Compound; Symmetry; System; Functional; Remark; Result
zinc-blende indium(III) antimonide; -; Zn_In, under the most favorable growth conditions for the defect; r2SCAN+rVV10 with HSE06 band edges; -; "defect formation energy ΔH_D,q (q = 0, E_F = E_V) 0.34 eV; defect formation energy ΔH_D,q (q = -1, E_F = E_V) 0.36 eV"
BaNi4O8; R-3m; (0001) surface, ending in half a plane of Ba over 4 O, from the bulk band edges; DFT-r2SCAN; -; conduction band minimum below the vacuum level 1.87 eV
Zr(HPO4)2·H2O; P21/c; H vacancy, site 4e at 0.31 0.72 0.83; r2SCAN+rVV10 with HSE06 band edges; "further charges may be stable; The perfect crystal gains by a distortion that a defect or a carrier set off in another calculation, so it is probably unstable at 0 K, and these numbers are for the undistorted form"; "transition level ε(0/1-) measured from the VBM 2.67 eV; transition level ε(0/1-) measured down from the CBM 4.17 eV"
(2 1 0) rock-salt mercuric telluride surface; -; top layer a half-occupied layer of HgTe, then HgTe; r2SCAN+rVV10; -; isotropic part of the surface stress tensor (positive for tension) 0.8 N/m
Bi1 Mg1 Sb1 Sr2; No. 36; H_i; DFT-HSE06; -; "transition level ε(1+/1-) measured from the VBM 0.39 eV; transition level ε(1+/1-) measured down from the CBM 0.79 eV"
(2 0 -1) H2 O5 V2 surface; No. 12; top layer a half-occupied layer of O, then H; r2SCAN+U+rVV10; -; perpendicular relaxation of the outermost oxygen atoms away from the slab's central plane 0.17 angstrom
(10-11) Mg2 Ni3 Rh1 surface; No. 166; top layer a half-occupied layer of Ni, then Mg; DFT-r2SCAN; -; surface energy per unit area 1.82 J/m2
sulvanite-type Cu3VTe4; -; Sm on Cu's site; r2SCAN+rVV10 with HSE06 band edges; -; "zero-phonon line (ZPL) for hole capture at q = 0 0.58 eV; reorganisation energy λ for hole capture by a centre of charge 0 0.12 eV; luminescence band maximum for radiative capture of a hole by the defect with charge 0 0.46 eV; photoluminescence linewidth at 300 K for recombination of a valence-band hole with the defect in charge state 0 0.19 eV"
(0 1 1) Al1 Cu1 S1 Se1 surface; No. 24; top layer Cu, then S, from the bulk band edges; DFT-HSE06; -; ionization potential 6.01 eV
B2 CoGa; -; neutral V_Ga, under gallium-rich conditions; DFT-r2SCAN; ends as Co on Ga's site beside a vacancy of Co; formation enthalpy 1.19 eV
zinc-blende beryllium selenide; -; -; DFT-r2SCAN; -; Be–Se nearest-neighbor distance 2.24 angstrom
Bi1 Gd1 O4; No. 15; -; DFT-r2SCAN; -; "Bi–O nearest-neighbor distance 2.03 angstrom; Gd–O nearest-neighbor distance 2.32 angstrom"
nickel(II) oxalate (NiC2O4); No. 14; (0 1 1) face, top layer O, then O and C; r2SCAN+U; -; perpendicular relaxation of the outermost oxygen atoms away from the slab's central plane -0.05 angstrom
Cu2 Ga2 S1 Se3; No. 5; Ni_Cu; r2SCAN with HSE06 band edges; -; "no. of unpaired e⁻ (charge +1) 2; no. of unpaired e⁻ (charge 0) 1; no. of unpaired e⁻ (charge -1) 0.00"
(0 0 1) TiAl3-type VPt3 surface; -; top layer a half-occupied layer of Pt, then VPt; DFT-r2SCAN; -; local magnetic moment of the topmost V atoms 0.08 Bohr magnetons
orthorhombic Sr2ScGaO5; -; Li_Sr; DD-RSH-CAM; further charges may be stable; "transition level ε(0/1-) measured from the VBM 1.46 eV; transition level ε(0/1-) measured down from the CBM 4.54 eV"